initially bare a-InGaZnO4 with 6.0 HBr adsorbed per nm², 1.16 nm² supercell; r2SCAN+rVV10 (remark: a rebuilt layer, which a real surface needn't reach; from a provisional projection; one patch of a glass that a learned potential made); mean ICOHP of the intact back bonds to O before the modification (surface Ga bonded to 1 Br of the added atoms) -6.00 eV; mean ICOHP of the intact back bonds to O after the modification (surface Ga bonded to 1 Br of the added atoms) -5.78 eV
aminated monoclinic HfO2(001), with 3.8 bridging NH2 and 3.8 bridging OH per nm², after replacing 3.8 NH2 per nm² by Cl, 1.05 nm² supercell; r2SCAN+rVV10 (remark: from a provisional projection; the starting surface has a lower form); mean ICOHP of the intact back bonds to O before the modification (surface Hf bonded to 1 Cl of the added atoms) -5.11 eV; mean ICOHP of the intact back bonds to O after the modification (surface Hf bonded to 1 Cl of the added atoms) -4.98 eV
reorganized amorphous SiO2 surface with F after removal of 2.8 O/nm² and addition of 2 F in place of each, 1.45 nm² supercell; r2SCAN+rVV10 (remark: from a provisional projection; one patch of a glass that a learned potential made); mean ICOHP of the intact back bonds to O before the modification (surface Si bonded to 1 F of the added atoms) -9.01 eV; mean ICOHP of the intact back bonds to O after the modification (surface Si bonded to 1 F of the added atoms) -9.16 eV
initially clean MgO(100) with 8.5 adsorbed HCl molecules per nm², 1.41 nm² supercell; r2SCAN+rVV10 (remark: a rebuilt layer, which a real surface needn't reach; from a provisional projection); mean ICOHP of the intact back bonds to O before the modification (surface Mg bonded to 1 Cl of the added atoms) -1.37 eV; mean ICOHP of the intact back bonds to O after the modification (surface Mg bonded to 1 Cl of the added atoms) -1.29 eV
(111) surface of cubic bixbyite In2O3, initially clean, after substitution of 2 Cl for each of 5.1 O atoms per nm², 1.78 nm² supercell; r2SCAN+rVV10 (remark: a rebuilt layer, which a real surface needn't reach; from a provisional projection); mean ICOHP of the intact back bonds to O before the modification (surface In bonded to 3 Cl of the added atoms) -3.45 eV; mean ICOHP of the intact back bonds to O after the modification (surface In bonded to 3 Cl of the added atoms) -3.51 eV
initially bare anatase TiO2(101), after adsorbing 5.2 HCl per nm², 1.16 nm² cell; r2SCAN+rVV10 (remark: from a provisional projection); mean ICOHP of the intact back bonds to O before the modification (surface Ti bonded to 1 Cl of the added atoms) -4.78 eV; mean ICOHP of the intact back bonds to O after the modification (surface Ti bonded to 1 Cl of the added atoms) -4.01 eV
a rearranged form of amorphous Al2O3 with F, after replacing 1.8 O per nm² by 2 F each, 1.11 nm² cell; r2SCAN+rVV10 (remark: a rebuilt layer, which a real surface needn't reach; from a provisional projection; one patch of a glass that a learned potential made); mean ICOHP of the intact back bonds to O before the modification (lifted surface Al bonded to 2 F of the added atoms) -6.57 eV; mean ICOHP of the intact back bonds to O after the modification (lifted surface Al bonded to 2 F of the added atoms) -5.76 eV